optB88-vdW//r2SCAN+rVV10 predicts that the reaction aniline → NHPh* + H* (by N-H scission, opening one of the surface's Si-O bonds) on α-cristobalite SiO2(101) with 4.9 Si-H per nm² (1.63 nm² cell) (remark: not checked against measurements) has a ΔE, separated reactants → adsorbed products of 0.91 eV.

RPBE//rev-vdW-DF2 gives *CH3CH2I → *CH3CHI + *H over Ru(0001) (remark: not checked against measurements) a reaction energy relative to isolated adsorbed species, without coadsorbate interactions of 1.84 eV.